DFT results

1. Mo interstitial in a-Ru80P20, relaxed from the largest voids, mean over sites: r²SCAN (remark: a learned potential made the glass) net Bader charge on Mo at the saddle point of the lowest-barrier jump 0.89 e, volume of the Bader basin of Mo at the easiest hop's saddle 13.1 Å^3, μ(Mo) at the saddle point, lowest-barrier hop 0.0 Bohr magnetons, minimum Mo–neighbour separation at the saddle point of the most facile hop 2.45 angstrom
2. transition state of the gas-phase protolysis Ru(EtCp)2 + HCOOH → Ru(EtCp)(HCOO) + EtCpH, singlet path; EtCpH: 1-ethylcyclopentadiene: ωB97X-D3(BJ) Ru-C distance (breaking bond) 2.19 angstrom, Ru-C Mayer bond order (breaking bond) 2.09, H-O distance (breaking bond) 1.86 angstrom, H-O Mayer bond order (breaking bond) 0.08, bond-forming Ru···O distance 2.96 angstrom, BO_Mayer(Ru–O) of the forming bond 0.16
3. RbTe2O6 [Fd-3m], r2SCAN structure: GGA-PBEsol Sharvin conductance per unit area through the (001) plane 0.0505 ×10¹⁵ S/m², Sharvin conductance per unit area through the (110) plane 0.0549 ×10¹⁵ S/m², Sharvin conductance per unit area through the (111) plane 0.0560 ×10¹⁵ S/m²
4. a-Si3N4 (NH2 areal density = 4.3 nm⁻², NH areal density = 4.3 nm⁻²), etch step (*N)2SiF2 + HF(g) → (*N)SiF3 + *NH (HF breaking the Si-N back bond; once the site has reacted with 1 HF), at the Si that starts bonded to F at 1.59, F at 1.61, N at 1.73 and N at 1.75 Å, whose 1.73 Å bond breaks, 1.16 nm² cell: r2SCAN+rVV10 (remark: not checked against measurements; one patch of a glass that a learned potential made; one site of one small amorphous model; the surface is metastable, as it has a lower form) binding energy of the reactant to the surface (negative if bound) -0.49 eV
5. C2H2* dissociation to CHC* + H* on the RhAl(110) surface exposing both Al and Rh: RPBE//rev-vdW-DF2 ETS − EIS, with the adsorbed reactant as initial state 1.53 eV, apparent activation energy relative to the gas-phase reactant -0.17 eV
6. native copper oxide modeled as Cu2O(100) with 5.6 bridging OH nm⁻², reaction HfCl4 → HfCl3* + Cl* at a full inhibitor layer of ethanol (bound by EtOH + OH* → C2H5O* + H2O; 5.6 per nm²), less one molecule per cell,, 1.43 nm² cell, gas at 10 Pa: transition-state theory on optB88-vdW//r2SCAN+rVV10 (remark: not checked against measurements; a higher saddle may lie on the way; a product has no bond to the surface, and might desorb; the product can fall back, so it assumes a further step that takes 1 s; with estimated vibrations) log10 of net reaction events per site per second at 150 °C, disregarding competing reactions 4.2, log10 of net reaction events per site per second at 250 °C, disregarding competing reactions 2.7, log10 of net reaction events per site per second at 350 °C, disregarding competing reactions 0.3
7. CoCl2(10-14) slab, reaction Co(DME)* + 2 Cl* → Co vacancy + CoCl2(DME)(g) (DME = 1,2-dimethoxyethane) at a top Co atom (originally bonded to 5 Cl), 1.49 nm² cell: HSE06-D3(BJ)//r2SCAN+rVV10 (remark: not checked against measurements) E_des(etch product) 2.56 eV
8. near-interface oxygen vacancy in a-Al2O3/a-InGaZn4O7, 0.2 Å into the amorphous Al2O3 from interface 1: HISS (remark: one site in one model; a nearby site is lower; a lower state of another sort isn't counted; a lower structure may be missing; the same calculation in HSE06 missed its lab check) (+2/0) charge transition level above the a-InGaZn4O7 VBM 3.15 eV
9. H:Si0.5Ge0.5(100)-2×1 with one terminal H on each of the two atoms of every dimer, recoil ejection of GeH from the surface, kick along the outward normal to the group GeH as a whole, which has 2 Ge-Ge and 1 Ge-Si bonds to the surface and whose Ge lies 1.45 Å below the highest atom, 1.22 nm² cell at 0 K, one trajectory after a recoil of 8.735 eV: r2SCAN molecular dynamics restoring force on the GeH group at t = 10.65 fs 2.98 eV/Å, restoring force on the GeH group at t = 22.46 fs 4.07 eV/Å, restoring force on the GeH group at t = 36.44 fs 3.26 eV/Å, restoring force on the GeH group at t = 52.53 fs 1.40 eV/Å, restoring force on the GeH group at t = 72.01 fs 1.46 eV/Å, restoring force on the GeH group at t = 93.03 fs 1.35 eV/Å
10. non-crystalline In–Ga–Zn oxide with [In]:[Ga]:[Zn] = 1:3:6, Zn atom (neighbours O at 1.83 and 1.85 Å; nearest metal Ga at 2.61 Å; 2.53 Å from the defect) at an O vacancy holding one H (charge 0; as H on metal; the missing O was bonded to 2 Ga and 1 Zn; nearest metals Ga at 1.8 Å, Zn at 2.0 Å, Ga at 2.4 Å, Zn at 2.5 Å and Zn at 3.1 Å): HSE06 on r2SCAN geometries (remark: not checked against measurements; a learned potential made the glass; it may ionize in a larger cell; the isotropic part lacks core polarization; this form is never the stable one in HSE06) A_iso(⁶⁷Zn) 201 MHz, principal value of A(⁶⁷Zn) with the smallest magnitude 185 MHz, ⁶⁷Zn HFC tensor principal value of intermediate magnitude 197 MHz, ⁶⁷Zn hyperfine tensor eigenvalue of greatest magnitude 223 MHz
11. gas-phase dissociative ionization e⁻ + HfF2(NMe2)2 → HfF(NMe2)2 + F⁺ + 2 e⁻: r2SCAN-D4//ωB97X-D3(BJ) (remark: not checked against measurements) thermodynamic threshold energy at 0 K 24.43 eV
12. Sn_Si point defect in suspended monolayer MoSi2N4: dielectric-dependent range-separated hybrid r2SCAN largest stable q (signed) 0.00 e, lowest stable charge state -2 e
13. cubic tantalum(IV) carbide [Fm-3m], slip by 1/2[110] on (001): RPBE on r2SCAN geometries (remark: not checked against measurements) unstable stacking energy, atoms relaxed only perpendicular to the fault plane 2223 mJ/m²
14. amorphous SiO2 film surface with an areal OH density of 4.1/nm², HfCl4 adsorbed on a full inhibitor layer of trimethoxy(phenyl)silane (bound by SiPh(OMe)3 + H* → SiC8H11O2* + CH4O; 2.1 per nm²), less one molecule per cell,, 1.45 nm² cell, gas at 10 Pa: transition-state theory on ωB97M-V//r2SCAN+rVV10 (remark: not checked against measurements; one patch of a glass that a learned potential made; the reference layer relaxed to a lower form; the slab has a lower form; with estimated vibrations) log10 of the fractional coverage of physisorbed or chemisorbed intact molecules in equilibrium with the gas at 250 °C, not counting reactions -0.1
15. c-diindium trioxide, substitutional calcium impurity at the indium site (Ca_In), charge +1, spin 1, on the In site with 6 O at a mean 2.18 Å, about Ci symmetry, nucleus: Ca with 6 O at 2.28 to 2.37 Å, part of the defect, 2.37 Å from the atom with the most spin: DD-PBE0 on HSE06 geometries (remark: a lower, rearranged state exists) CQ(⁴³Ca) -4.72 MHz, atomic spin population (Voronoi partitioning) -0.006 electrons
16. HfO2:Pb (Pca2₁, 9.38% cation-site substitution, 4.69% of O sites vacant for charge balance), stress-free, one quasi-random Hf29Pb3O61 cell, single domain, axis 1 the long one and 3 along the polarization as counted from fluorite: HSE (remark: not checked against measurements) e33 -1.45 C/m², e31 -2.23 C/m², e32 -1.95 C/m², e15 -0.47 C/m², e24 0.36 C/m²
17. amorphous InGaZnO4 quenched at 3 K/ps, Ga atom (neighbours O at 1.78, 1.81, 1.86 and 2.00 Å; nearest metal Ga at 2.76 Å; 3.74 Å from the defect) at an O vacancy (charge +2; the missing O was bonded to 2 In, 1 Ga and 1 Zn; nearest metals Zn at 2.0 Å, In at 2.4 Å, Ga at 2.6 Å, In at 2.8 Å and Zn at 3.2 Å): LAK ΔSCF on r2SCAN geometries (remark: not checked against measurements; a learned potential made the glass; without the cell's charged background, about 0.2 eV higher per unit of positive charge) ΔBE(Ga 2p) relative to the Ga mean in the defect-free film 0.37 eV
18. w-AlN:Dy with Dy at 25% of cation sites, stress-free, one quasi-random Al36Dy12N48 cell: GGA-PBEsol (remark: the same calculation in HSE06 missed its lab check; 4f levels left out) computed bandgap energy (counting any defect levels) 2.87 eV
19. the gas-phase reaction InCl2(SH) → InCl2 + SH: a collision-limit estimate on ωB97M(2)//PBE0-D3(BJ) (remark: not checked against measurements) log₁₀ of the upper-bound high-pressure-limit rate coefficient in s⁻¹ at 200 °C -15.1, log₁₀ of the upper-bound high-pressure-limit rate coefficient in s⁻¹ at 300 °C -9.4, log₁₀ of the upper-bound high-pressure-limit rate coefficient in s⁻¹ at 400 °C -5.4
20. surface reaction SiH2Cl2* → SiHCl2* + H* on the silicon-terminated (111) face of C54-phase TiSi2 at an initial N(CH3)2 coverage of 3.7 per nm², 1.36 nm² cell: optB88-vdW//rev-vdW-DF2 (remark: not checked against measurements; an adsorbed state may be short-lived; it may split as it lands; the layer rearranges into a higher form than its reference, and a lower one may exist) surface reaction energy ΔE, each adsorbate in its own cell -0.43 eV
21. diamond cubic elemental silicon, substitutional bromine atom (Br_Si): HSE shortest Br–Si separation, defect charge +2 2.57 angstrom, displacement of Br from the lattice site in charge state +2 0.11 angstrom, shortest Br–Si separation, defect charge +1 2.57 angstrom, displacement of Br from the lattice site in charge state +1 0.07 angstrom, shortest Br–Si separation, defect charge 0 2.56 angstrom, displacement of Br from the lattice site in charge state 0 0.50 angstrom
22. rutile magnesium difluoride [P4_2/mnm], interstitial chlorine atom (Cl_i), in the growth that favours it most, with chemical potentials relative to the elements of -1.2 eV for Cl: r2SCAN with HSE06 band edges (remark: a lower state may be missing; not checked against measurements) ΔEf(q = +1) with the Fermi energy at the VBM 2.62 eV, ΔEf(q = 0) with the Fermi energy at the VBM 5.90 eV, ΔEf(q = -1) with the Fermi energy at the VBM 9.15 eV, midgap formation energy 4.42 eV
23. (Al, F) co-doped rutile TiO2 with 1 Al replacing Ti and 1 F replacing O in 8 formula units, lowest arrangement found, (110) film at +2% biaxial strain, space group P1: r2SCAN+rVV10 (remark: not checked against measurements) computed bandgap energy 2.47 eV
24. isolated neutral Si–Au atom pair, lowest electronic state found, head-on collision, by centre-of-mass energy: scalar-relativistic PBE0 (remark: not checked against measurements) classical turning point at 1000 eV 0.578 angstrom, classical turning point at 3000 eV 0.4042 angstrom